1. H interstitial in an amorphous In-Ga mixed oxide (In:Ga = 2:1 by moles of metal), 32 electron-trapping sites sampled, Fermi level at the CBM: DFT-HSE06 (remark: a learned potential made the glass) fraction of sites for which q = +1 is the stable charge state 100 %
2. N dangling bond bonded to three Ga in the Al2O3/GaN(0001) interfacial region, 1.0 Å into the GaN from interface 2, the N face, (000-1), of GaN against Al2O3, total charge +1, reaction: among the atoms of N-H + H on an anion, a step that breaks N-H, O-H, Al-O, Al-O and Al-O and forms N-H, O-Al and O-H: DFT-r2SCAN (remark: one path at one site in one model; the reactants have a lower arrangement; not checked against measurements) energy of the initial configuration referenced to the lone neutral dangling bond, a free H2 molecule and a hole at the GaN VBM -2.72 eV
3. free-standing (112) slab of tetragonal (P42/nmc) HfO2 with 8 cation layers, orientation given for a 3.6 × 3.6 × 5.2 Å bulk cell, each surface carrying 3 adsorbed HF per 36 Å²: r2SCAN+rVV10 (remark: not checked against measurements; it may have no barrier to the lower form; only metastable) magnitude of the in-plane cation–anion polar displacement at the film center 0.027 Å, abs. OOP polar displacement, cations vs. anions, film center 0.000 Å
4. amorphous SiO2 with 4.1 OH per nm², HfCl4 adsorbed on a full inhibitor layer of trimethoxy(propyl)silane (bound by Si(nPr)(OMe)3 + H* → SiC5H13O2* + CH4O; 2.8 per nm²), 1.45 nm² cell: transition-state theory on optB88-vdW//r2SCAN+rVV10 (remark: not checked against measurements; one patch of a glass that a learned potential made; the slab has a lower form; with estimated vibrations) Arrhenius activation energy for molecular desorption (250 °C) 1.02 eV, 150 °C rate constant for desorption as the intact molecule, as log10(k/s⁻¹) 6.9, 250 °C rate constant for desorption as the intact molecule, as log10(k/s⁻¹) 9.2, 350 °C rate constant for desorption as the intact molecule, as log10(k/s⁻¹) 10.8
5. the gas-phase dissociative electron attachment e⁻ + pyrrolidine → NC4H8⁻ + H: r2SCAN-D4//ωB97X-D3(BJ) (remark: not checked against measurements) 0 K thermochemical limit for the reaction 3.13 eV
6. amorphous Al2O3 with 7.2 OH per nm², full inhibitor layer of methoxytrimethylsilane (bound by SiMe3(OMe) + H* → SiC3H9* + CH4O), 1.11 nm² cell, 2.7 molecules per nm²: r2SCAN+rVV10 (remark: this method missed its lab check on layers' densities and losses; one patch of a glass that a learned potential made; sensitive to the site; the slab has a lower form; this layer may not form) mean energy of reaction per molecule -0.50 eV, reaction energy of putting back the most weakly held molecule -0.49 eV
7. wurtzite zinc oxide, aluminum atom occupying a zinc lattice site adjacent to a nitrogen atom occupying an oxygen lattice site, charge 0, Cs symmetry, local vibrational mode: the 4th highest of 9: DFT-r2SCAN kinetic energy distribution (KED) fraction for the most strongly contributing of 3 O atoms located 1.81 Å from the defect Al 0.30, fraction of the mode's kinetic energy on an O atom 1.81 Å from the defect's Al (2nd largest fraction among 3 such atoms) 0.28, fraction of the mode's kinetic energy on an O atom 1.81 Å from the defect's Al (3rd largest fraction among 3 such atoms) 0.21, fraction of the mode's kinetic energy localized on the defect's Al atom 0.10, fraction of the mode's kinetic energy localized on the defect's N atom 0.04
8. amorphous WO3 with an OH density of 4.1 nm⁻², as a model of native W oxide, reaction O-H* + RuCpEt(CO)2 → O-Ru(C5H5)(CO)2* + C2H6 (RuCpEt(CO)2 = dicarbonyl(cyclopentadienyl)(ethyl)ruthenium), 1.46 nm² supercell: optB88-vdW//r2SCAN+rVV10 (remark: r2SCAN+rVV10 missed its lab check on barriers; a lower path may exist; one patch of a glass that a learned potential made) activation energy from the adsorbed state 0.74 eV, transition-state energy referenced to the reactants at infinite separation -0.19 eV
9. InGaZnO4 (amorphous, quench rate = 3 K/ps), Ga atom (bonded to 4 O; to 5 O without the defect; 3.41 Å from the defect) at interstitial H (charge -1; as H on metal; nearest metals Zn at 1.6 Å, In at 1.8 Å, In at 3.4 Å, In at 3.4 Å and Zn at 3.4 Å): HSE06 on r2SCAN geometries (remark: such values missed their lab check; a learned potential made the glass; usually not the lowest form at this charge; includes a lasting rearrangement of the glass) C_Q (e²qQ/h) of ⁷¹Ga 19.8 MHz
10. amorphous Si3N4 with surface densities of 4.3 NH2 and 4.3 NH per nm², reaction HexSH → C6H13S* + H* (by S-H scission, opening one of the surface's Si-N bonds; HexSH = hexanethiol), 1.16 nm² supercell, gas pressure 10 Pa: transition-state theory on rev-vdW-DF2//r2SCAN+rVV10 (remark: this method missed its lab check on sticking probabilities; its edge-sharing tetrahedra may be unusually reactive; one patch of a glass that a learned potential made; the product can fall back, so it assumes a further step that takes 1 s; the slab has a lower form; with estimated vibrations) base-10 logarithm of the per-site net rate in s⁻¹ at 150 °C, assuming no competing reactions -6.8, base-10 logarithm of the per-site net rate in s⁻¹ at 250 °C, assuming no competing reactions -8.5, base-10 logarithm of the per-site net rate in s⁻¹ at 350 °C, assuming no competing reactions -9.6, base-10 logarithm of the per-site net rate in s⁻¹ at 450 °C, assuming no competing reactions -10.4
11. the reaction CH3CNHCH* → CH3CNHC* + H* on Rh(111): rev-vdW-DF2 (remark: this method missed its lab check) activation energy from the adsorbed reactant 0.76 eV
12. wurtzite aluminum nitride in P63mc, arsenic atom occupying an aluminum lattice site, charge state -2, off-center As, free-carrier scattering neglected, defect concentration 1×10²⁰ cm⁻³: HSE06 (partly with r2SCAN force constants) + T-matrix and Boltzmann transport (remark: the same calculation in r2SCAN missed its lab check on dopants that give free carriers; the defect's scattering is probably a little low; from a small supercell, whose images affect the defect strongly) average phonon-defect relaxation rate 1/τ at 2 THz, force-constant change only 3.0 ns⁻¹, average phonon-defect relaxation rate 1/τ at 3 THz, force-constant change only 39 ns⁻¹, average phonon-defect relaxation rate 1/τ at 4 THz, force-constant change only 190 ns⁻¹, average phonon-defect relaxation rate 1/τ at 6 THz, force-constant change only 160 ns⁻¹, average phonon-defect relaxation rate 1/τ at 8 THz, force-constant change only 190 ns⁻¹, average phonon-defect relaxation rate 1/τ at 12 THz, force-constant change only 160 ns⁻¹
13. vapor-phase oxidative insertion of the acetylacetonate complex Ir(acac) into SiH2Cl2 yielding Ir(SiH2Cl)(acac)Cl, acac: acetylacetonate: transition-state theory with Eckart tunneling on r2SCAN-D4//ωB97X-D3(BJ) (remark: the same calculation in ωB97M-V missed its lab check on rates; in ωB97M-V at 300 °C it's limited by collisions, so only an upper bound; overstated, as the saddle lies below the reactants; may be far slower at low pressure) log₁₀ of the rate coefficient in cm³ molecule⁻¹ s⁻¹ at 100 °C in the high-pressure limit -9.6, log₁₀ of the rate coefficient in cm³ molecule⁻¹ s⁻¹ at 200 °C in the high-pressure limit -9.5, log₁₀ of the rate coefficient in cm³ molecule⁻¹ s⁻¹ at 300 °C in the high-pressure limit -9.5, log₁₀ of the rate coefficient in cm³ molecule⁻¹ s⁻¹ at 400 °C in the high-pressure limit -9.5
14. polar o-HfO2 with 25% of the cations replaced by Ce, at zero stress, one Hf24Ce8O64 SQS realization, spatially uniform switching, roles of polar and spacer layers exchanged: r2SCAN+rVV10 mean anion displacement relative to the cations 0.487 Å, effective anion charge averaged over the switching path -1.92 e
15. B-doped tetragonal (P42/nmc) ZrO2 with B on 12.5% of cation sites and compensating vacancies on 3.12% of O sites, stress-free, Zr28B4O62 SQS supercell, one configuration: r2SCAN+rVV10 (remark: the tetragonal cell is distorted, and is tetragonal only on average) effective coordination number of B 3.4, mean bond length around B 1.457 Å, effective coordination number of Zr 6.2, mean bond length around Zr 2.125 Å, effective coordination number of O 2.8, mean bond length around O 1.989 Å
16. gaseous RhF2(NH2)⁻, doublet, anion of: amidodifluororhodium: ωB97X-D3(BJ) charge on the Rh atom from Hirshfeld population analysis (HPA) 0.21 e, Hirshfeld charge per F atom -0.45 e, net charge on the amido ligand from Hirshfeld population analysis -0.31 e, Hirshfeld ρ_s(Rh) 0.91, spin population (Hirshfeld) of each fluorine atom 0.06, spin population of the amido fragment from Hirshfeld analysis -0.03
17. Ir(111), with a quarter layer of O in fcc hollows (2×2), etch step *Ir + *OH + HCl(g) → *Ir-Cl + H2O(g) (HCl turning OH into H2O; once the site has reacted with 1 HCl), 1.02 nm² cell: r2SCAN+rVV10 ZPVE correction to ΔE_rxn (separated products relative to separated reactants) 0.06 eV
18. MgZr2 in R-3m, relaxed using the r2SCAN functional: LAK + Boltzmann transport with a constant mean free path (remark: the same calculation in r2SCAN missed its lab check; the mean Hall coefficient's sign depends on the scattering that is assumed; so anisotropic that a polycrystal's value can lie far from the mean) initial slope dρ_H/dB of the ordinary Hall resistivity for B ∥ a at 295 K (negative if electron-like) -3.86 ×10⁻¹⁰ m³/C, initial slope dρ_H/dB of the ordinary Hall resistivity at 295 K for B ∥ c (negative if electron-like) -4.42 ×10⁻¹⁰ m³/C, low-field ordinary Hall constant at 295 K, averaged over field directions (positive if hole-like) -4.05 ×10⁻¹⁰ m³/C
19. gas-phase reaction Si(CH3)2(N(CH3)2)2 + SiH(NH2)3 → SiH(CH3)2(N(CH3)2) + Si(NH2)3(N(CH3)2), second reactant: a molecular model of a hydride on nitride; surface modeled: silicon nitride: PW6B95-D3(BJ)//ωB97X-D3(BJ) (remark: not checked against measurements) H(products) − H(reactants) at 298 K -0.7 kJ/mol
20. Ru(0001), with a quarter layer of O in hcp hollows (2×2), surface O atom (bonded to Ru, and to C of the adsorbate; 0.8 Å above the adsorbate-free surface's top heavy atom) beside reacted PhSH (split into C6H5S (on O and Ru) and H (on Ru)), coverage 0.99 per nm²: r2SCAN on r2SCAN+rVV10 geometries (remark: other products may be lower) Bader charge on O in the ground state -1.04 e, Bader charge on core-ionised O, counting the hole's positive charge -0.69 e
21. an isolated pair of neutral Cs and Os atoms, lowest electronic state found, the interaction energy over the bare nuclei's repulsion: scalar-relativistic r2SCAN (remark: not checked against measurements) screening function at r = 0.4 Å 0.0584, screening function at r = 0.45 Å 0.0457, screening function at r = 0.5 Å 0.0365, screening function at r = 0.6 Å 0.0243, screening function at r = 0.7 Å 0.0164, screening function at r = 0.8 Å 0.0111
22. a free-standing (-111) film of 2 cation layers cut from monoclinic (P21/c) ZrO2, in-plane lattice relaxed, with areas as cut, bare: one-shot HSE06 on r2SCAN+rVV10 orbitals and geometries (remark: this method missed its lab check; the k-mesh can miss a band edge) IP (bulk VBM, average of both sides) 7.86 eV
23. reaction Ni(CH2CHCH2)(Cp)* → Ni(CH2CHCH)(Cp)* + H* on Ni-terminated δ-Ni2Si(100) (axes b < a < c): harmonic transition-state theory on RPBE//rev-vdW-DF2 log10 k_f(200 °C) in s⁻¹ 8.6, log10 k_f(300 °C) in s⁻¹ 9.3, log10 k_f(400 °C) in s⁻¹ 9.8, base-10 logarithm of the per-site reverse rate constant in s⁻¹ at 300 °C and unit coverages 10.2, log10 of the reactive sticking probability at 300 °C 0.0
24. gas-phase dissociative ionization e⁻ + ZrCl4(NMe3) → ZrCl3(NMe3) + Cl⁺ + 2 e⁻: ωB97M-V//ωB97X-D3(BJ) (remark: not checked against measurements) 0 K thermochemical limit for the reaction 17.64 eV
25. gaseous Zn(nBu), name: butylzinc: ωB97X-D3(BJ) zero-point energy E_ZP 3.307 eV
26. amorphous In-Ga mixed oxide with a molar In-to-Ga ratio of 1:5, In atom (bonded to 5 O; 2.75 Å from the defect) at interstitial H (charge +1; as a hydroxyl; nearest metals Ga at 2.4 Å, Ga at 2.5 Å, In at 2.7 Å, Ga at 2.8 Å and Ga at 3.0 Å): LAK on r2SCAN geometries (remark: such values missed their lab check, which had only other elements; a learned potential made the glass; the sign means little, as η is near 1) indium-115 quadrupolar coupling C_Q 240 MHz
27. intermediate in the aqueous cleavage of the Si-Cl bond of SiCl(OH)2-Cl by HF2⁻, 3 further explicit waters, etchant at 1 mol/L, associative path; at this point: adduct: B3LYP-D4/C-PCM Si–Cl distance to the leaving group 2.331 Å, length of the new Si-F bond 1.624 Å, ∠(new ligand–central atom–leaving group) 87 degrees
28. diamond cubic silicon, substitutional tin dopant adjacent to hydrogen at an interstitial site, μ_tot(q = +1) = 0 μB, μ_tot(q = 0) = 1 μB, q = 0 in a metastable atomic configuration: DD-r2SCAN (remark: one charge is never the lowest (negative U); such values missed their lab check) luminescence band width at 0 K for capture of an electron by the defect with charge +1 0.04 eV, free-to-bound emission linewidth at 0 K (hole capture in charge state 0) 0.06 eV
29. bare TiN(100), reaction Ru(dmbd)(CO)3 → Ru(CO)3* + dmbd* (Ru(dmbd)(CO)3 = tricarbonyl(2,3-dimethylbutadiene)ruthenium) at a full inhibitor layer of butanal (bound by butanal → C4H7O* + ½ H2; 5.6 per nm²), 1.78 nm² cell: r2SCAN+rVV10 (remark: not checked against measurements; from a constrained structure, not a true saddle; the inhibitors move aside, over an unknown barrier) transition-state energy referenced to the reactants at infinite separation 4.92 eV, activation energy from the adsorbed state 5.53 eV, TS energy on the inhibited surface relative to that on the uninhibited surface, each at its best site 5.98 eV
30. clean (111) facet of Cu, H2O adsorbed on a full inhibitor layer of pyridine (bound by pyridine → C5H4N* + ½ H2; 4.7 per nm²), 1.48 nm² supercell: r2SCAN+rVV10 (remark: this method missed its lab check on layers' densities and losses) E_ads of the molecule (negative = bound) -0.36 eV
31. pristine CoSi2(111) terminated by a complete Si–Co–Si triple layer, C atom (bonded to H and 2 C; one of 2 alike) of intact adsorbed thiophene, coverage 0.91 × 10¹⁴ cm⁻²: r2SCAN+rVV10 d(C–H) 1.08 Å, shortest C–C bond length 1.34 Å, longest C–C bond length 1.48 Å, height z (z = 0 at the top heavy atom of the adsorbate-free surface) 2.4 Å
32. gaseous NH2OH, name: hydroxylamine: binary-encounter-Bethe (BEB) theory on Hartree-Fock orbitals with an ωB97M-V threshold (remark: not checked against measurements) electron-impact ionisation rate coefficient for Maxwellian electrons at kT = 2 eV 6.8e-17 m³/s, electron-impact ionisation rate coefficient for Maxwellian electrons at kT = 3 eV 6.1e-16 m³/s, electron-impact ionisation rate coefficient for Maxwellian electrons at kT = 5 eV 4.4e-15 m³/s, electron-impact ionisation rate coefficient for Maxwellian electrons at kT = 10 eV 2.5e-14 m³/s